Simulation summary

At the MS-PBEl level, ordered Sr$_{0.5}$Ca$_{1.5}$Pb$_{3}$Ga (space group R3m, rhombohedral) shows a theoretical band gap of 0.00 eV.

At the r2SCAN level, ordered Na$_{2}$AuP$_{0.5}$Sb$_{0.5}$ (space group Amm2, orthorhombic) shows a hole mass (harmonic mean over directions) of 0.408 m_e.

At the PBEsol level, BeHgZn2S4 (space group R3m, No. 160) (ε_[1-100] = -1.5%, uniaxial) shows a volume of 19.1 Å³/atom.

According to PET-OMat-S (machine-learned potential), ordered InP$_{0.6}$As$_{0.4}$ (space group I$\bar{4}$m2, tetragonal) (remark: without LO-TO splitting) has a highest zone-center phonon of 305 cm-1.

At the SevenNet-0 (machine-learned potential) level, Sn$_{3}$PbO$_{6}$ (space group R3, rhombohedral) shows a volume of 19.1 Å³/atom.

At the AM05 level, ordered PtAl$_{0.25}$Ga$_{0.75}$Ge (space group P$\bar{4}$3m, cubic) shows a theoretical band gap of 0.00 eV.

At the evGW0@PBEsol level, BeCN$_{2}$ (space group I$\bar{4}$2d, tetragonal) (at 3 GPa) shows a theoretical smallest direct gap of 7.100 eV.

At the r2SCAN+D3(BJ) level, HfSn$_{2}$S$_{6}$ (space group P$\bar{3}$m1, trigonal) (on the lattice of HfSn2Se6) shows a lowest optical phonon at the zone centre (negative if imaginary) of 11.51 cm⁻¹.

According to r2SCAN+D3(BJ), La2RuPd (space group Amm2) has a volume of 23.9 Å³/atom.

According to LDA, NaInSi (space group P4/nmm, tetragonal) has a density of states within about 0.2 eV of the Fermi level of 0.158 states/eV per atom.

According to r2SCAN+rVV10, PdNi$_{2}$Tl (space group P4/mmm, tetragonal) has a volume of 14.2 Å³/atom.

At the r2SCAN level, ordered In$_{0.5}$Al$_{0.5}$BP$_{2}$ (space group Pmm2, orthorhombic) (at 7.5 GPa) shows a volume of 15.8 Å³/atom.